## Hf3MgAg2Se8 (01-12) [#166]
DFT-r2SCAN results
surface formation energy: 0.47 J/m2

## Tm2Rh3Ge5 [C2/c], (021) surface
DFT-r2SCAN results
surface formation energy: 1.25 J/m2

## TiCaN2 (201) [#129]
DFT-r2SCAN results
surface formation energy: 1.31 J/m2

## Ta3C2N (20-21) [#194]
DFT-r2SCAN results
surface formation energy: 2.71 J/m2

## Ca3C3Se (20-21) [#187]
DFT-r2SCAN results
remark: may be polar
surface formation energy: 0.86 J/m2

## Pt3Ni5 (001) [#65]
DFT-r2SCAN results
surface formation energy: 2.28 J/m2

## Ga2ZnHgLiNaS6 (101) [#5]
DFT-r2SCAN results
surface formation energy: 0.43 J/m2

## TlTbS2 [R-3m], (0001) surface
r2SCAN+rVV10 results
surface formation energy: 0.33 J/m2

## Al8P6Te3 (10-11) [#156]
DFT-r2SCAN results
surface formation energy: 0.74 J/m2

## PtSr4BO3N (210) [#44]
r2SCAN+rVV10 results
surface formation energy: 0.85 J/m2

## AlPtSm (101) [#62]
DFT-r2SCAN results
surface formation energy: 1.20 J/m2

## Fe2RhPt2Al [P2/m], (100) surface
DFT-r2SCAN results
surface formation energy: 2.12 J/m2

## BaRh2P4 [Fddd], (001) surface
DFT-r2SCAN results
surface formation energy: 0.63 J/m2

## W7HfN12 (10-12) [#162]
DFT-r2SCAN results
surface formation energy: 2.08 J/m2

## Zr3AsS4 (0001) [#166]
DFT-r2SCAN results
surface formation energy: 0.04 J/m2

## Pt2Re (013) [#71]
DFT-r2SCAN results
surface formation energy: 2.31 J/m2

## Cu2GeS3 (101) [#44]
DFT-r2SCAN results
surface formation energy: 0.37 J/m2

## Hf5Y4N10 (10-2) [#12]
DFT-r2SCAN results
surface formation energy: 1.43 J/m2

## Co3O4 (100) [#227]
r2SCAN+U results
remark: may be polar
surface formation energy: 1.94 J/m2

## IrCa3O6 (21-34) [#148]
DFT-r2SCAN results
surface formation energy: 1.14 J/m2

## AlCo4Fe6Mn (001) [#25]
DFT-r2SCAN results
surface formation energy: 1.44 J/m2

## Ag2SiS3 (001) [#14]
DFT-r2SCAN results
remark: may be polar
surface formation energy: 0.65 J/m2

## Mo3N4 (10-10) [#176]
DFT-r2SCAN results
surface formation energy: 1.63 J/m2

## YGe3 (150) [#63]
DFT (LDA) results
surface formation energy: 1.12 J/m2

## Pb4Pt3Ir (016) [#11]
DFT-r2SCAN results
surface formation energy: 0.88 J/m2

## Zn2PtTa4 (221) [#65]
DFT-r2SCAN results
surface formation energy: 2.51 J/m2

## Na6SeS5 (21-30) [#150]
r2SCAN+rVV10 results
surface formation energy: 0.48 J/m2

## CeBaO3 (121) [#74]
DFT-r2SCAN results
surface formation energy: 0.86 J/m2

## Ga3Ni3Ge2 (11-20) [#160], no spin
DFT-r2SCAN results
surface formation energy: 1.18 J/m2

## B4C [Cm], (201) surface
DFT-r2SCAN results
remark: may be polar
surface formation energy: 3.62 J/m2

## TlZnB5O10 [P21/c], (100) surface
DFT-r2SCAN results
surface formation energy: 0.66 J/m2

## CuC12As4N12F31 (10-1) [#1]
r2SCAN+rVV10 results
remark: perhaps lowered by a distortion
surface formation energy: 0.09 J/m2